Simulation summary

aqueous oxidation of the Si-As bond of SiH2(OH)-AsH2 (a cluster model of arsenic-doped silicon) by H2O2 with HF, 3 further explicit H2O molecules, [etchant] 1 M, preassociated, alternative path, multistep oxidation pathway
functional: ωB97M-V/C-PCM//B3LYP-D4
remark: this method missed its lab check
effective activation Gibbs energy at 25 °C (maximum rise above the lowest preceding minimum, reactants included): 83.4 kJ/mol

Br-adsorbed Si(111) (θ = 15.6 Br/nm², clean starting surface: 2×2 with adatoms and rest atoms), lateral cell area of 1.53 nm²
functional: r2SCAN+rVV10
remark: a rebuilt layer, which a real surface needn't reach
mean net atomic charge (Bader) of added Br with 1 Si neighbours: -0.67 e
r(Br-Si), average bond length for added Br atoms bonded to 1 Si: 2.235 Å

Nb2N [P-31m], Os migration by the vacancy mechanism, on Nb's site, paired with a vacancy of Nb
functional: r²SCAN
remark: not checked against measurements
solute–vacancy binding energy (positive = attractive): 0.53 eV

polar orthorhombic (Pca21) HfO2 with In on 6.25% of the cation sites and compensating vacancies on 1.56% of the O sites, (111) film with ε_xx = ε_yy = 0% in the film plane, one Hf30In2O63 SQS supercell, homogeneous reversal, former spacer layers carrying the polarization afterwards and former polar layers acting as spacers
functional: r2SCAN+rVV10
remark: not checked against measurements; another path to the same state is lower
polarization reversal barrier: 90.6 meV per formula unit

GaAlAs2 (space group P-4m2) with 12.5% of the Ga atoms replaced by Zn (1.4×10²¹ cm⁻³), periodically doped ordered alloy, neutral dopants in the -42m-symmetric configuration, cell held at the pristine r2SCAN size and shape
functional: r²SCAN
remark: not checked against measurements
average Zn nearest-neighbor distance: 2.449 Å
off-centre displacement of zinc: 0.00 Å
average first-nearest-neighbor (1NN) distance at the host site prior to substitution: 2.460 Å

α-In2Se3-type In2S2Se QL, atomic order S-In-Se-In-S (bottom first), relaxed from polar initial positions, fourfold metal on the lower side, sixfold on the upper
functional: r2SCAN+rVV10
remark: not checked against measurements; another form is lower than the polar one
thickness between the outermost atomic planes: 6.55 Å
height of the middle anion above the metals' mean: 0.386 Å
vertical 2D polarization (up is positive): -13.01 pC/m
V(top vacuum) − V(bottom vacuum): -1.469 V

amorphous InGaZnO_x (In/Ga/Zn molar ratio 1/4/1), Ga atom (bonded to 5 O at 1.87 to 2.05 Å), quenched, defect-free, sample ID 5
functional: r²SCAN
remark: such values missed their lab check; a learned potential made the glass; the sign means little, as η is near 1
⁷¹Ga QCC (C_Q): -5.2 MHz
electric-field-gradient (EFG) asymmetry η: 0.92

polar orthorhombic (Pca21) HfO2 with N on 3.12% of the anion sites and H on 3.12% of the anion sites, stress-free Hf32O60N2H2 supercell, uniform ferroelectric switching through the tetragonal phase
functional: GGA-PBEsol
remark: not checked against measurements
polarization reversal barrier: 73.8 meV per formula unit
energy of the switched state relative to the initial state, with the dopant sites unchanged: 14.6 meV per formula unit
½ΔP on switching, c-axis component: 51.0 μC/cm²